DFT results

* AgAuTiMg [F-43m, #216], nickel at the silver position, substitution level 1/8: SevenNet-0 (machine-learned potential) energy of substitution -0.64 eV
* In3Sc2YN6 [Pmm2, #25], zinc at the indium position (site 1 of 3), substitution level 1/6: DFT-HSE06 (remark: doubtful: it includes the strain energy of another functional's geometry) energy of substitution 1.60 eV
* RbKAuSb [Amm2], Sn substituting for Sb (10-fold site), 1 in 8: DFT-PBEsol energy of substitution 1.16 eV
* HgCdMg2Se4 [I-42m, #121], arsenic at the selenium position, substitution level 1/16: DFT-r2SCAN energy of substitution 2.41 eV
* AsP [P21/m, #11], lead at the arsenic position, substitution level 1/16: DFT (LDA) (remark: doubtful: it includes the strain energy of another functional's geometry) energy of substitution 0.29 eV
* Ni4CaSi6 [I-42m, #121], tin at the silicon position (8-fold site), substitution level 1/18: DFT-r2SCAN energy of substitution 0.69 eV
* Sc3Sb2Te [C2/m, #12], tin at the antimony position, substitution level 1/10: MS1 (remark: doubtful: it includes the strain energy of another functional's geometry) energy of substitution 0.61 eV
* Hf2MoPtSi2 [Pmc21], Ga substituting for Si (site 1 of 2), 1 in 8: DFT-HSE06 energy of substitution 0.77 eV